Compound	Space group	Case	Theory	Result
Ba2Al4Si3Ge	P-4m2	-	HSE06	average DOS within approximately ±0.2 eV of the Fermi level 0.296 states/eV per atom; Hill shear modulus 33.49 GPa; VRH Young's modulus 85.17 GPa; elastic stiffness coefficient c11 91.66 GPa; elastic stiffness coefficient c12 60.83 GPa; elastic stiffness coefficient c13 32.70 GPa
InSi5	P4/mmm	-	PBEsol	average DOS within approximately ±0.2 eV of the Fermi level 0.439 states/eV per atom; direction-averaged Drude plasma frequency 11.75 eV; basal-plane Drude plasma energy ħω_p 12.20 eV; c-axis Drude plasma frequency 10.77 eV; direction-averaged ρλ 5.253 10⁻¹⁶ Ω m²; product of resistivity and electron mean free path in the ab plane 4.873 10⁻¹⁶ Ω m²
SrIr2B2	Fddd	-	r2SCAN+SOC	average DOS within approximately ±0.2 eV of the Fermi level 0.167 states/eV per atom
ZrInAl2	I-4m2	-	MS1	average DOS within approximately ±0.2 eV of the Fermi level 0.317 states/eV per atom; avg. Fermi velocity v_F 6.580 10⁵ m/s
MoNi2Al	P4/mmm	+3% shear strain between [110] and [001]	r²SCAN	average DOS within approximately ±0.2 eV of the Fermi level 0.757 states/eV per atom; avg. Fermi velocity v_F 3.843 10⁵ m/s; energy relative to the unstrained structure 5.407 meV per atom; shear stress 4.707 GPa
CuCo5	P-62m	-	mBEEF	average DOS within approximately ±0.2 eV of the Fermi level 0.615 states/eV per atom; spin polarization near the Fermi level -57.77 %; maximum local spin moment 1.818 μB
BaIrF6	R-3m	-	AM05	average DOS within approximately ±0.2 eV of the Fermi level 0.951 states/eV per atom; spin polarization near the Fermi level -97.10 %; maximum local spin moment 0.694 μB
Cu4Si	I4/m	+2.25% axial strain in the [001] direction	r²SCAN	average DOS within approximately ±0.2 eV of the Fermi level 0.255 states/eV per atom; energy relative to the unstrained structure 2.000 meV per atom; uniaxial stress σ (positive in tension) 2.804 GPa
Mo2SnS6	P-3m1	-	rVV10	average DOS within approximately ±0.2 eV of the Fermi level 0.312 states/eV per atom; Hill shear modulus 29.68 GPa; VRH Young's modulus 73.48 GPa; elastic stiffness coefficient c11 148.7 GPa; elastic stiffness coefficient c12 29.61 GPa; elastic stiffness coefficient c13 19.15 GPa
CrB-type ScSi	Cmcm	-2% uniaxial strain along [010]	TPSS	average DOS within approximately ±0.2 eV of the Fermi level 0.517 states/eV per atom; avg. Fermi velocity v_F 4.345 10⁵ m/s
PdCuZn	I4mm	-	r2SCAN-L	average DOS within approximately ±0.2 eV of the Fermi level 0.353 states/eV per atom; avg. Fermi velocity v_F 7.264 10⁵ m/s
AuBe5-type ZrNi5	-	-	PBEsol	average DOS within approximately ±0.2 eV of the Fermi level 1.193 states/eV per atom; spin polarization near the Fermi level -17.45 %; maximum local spin moment 0.221 μB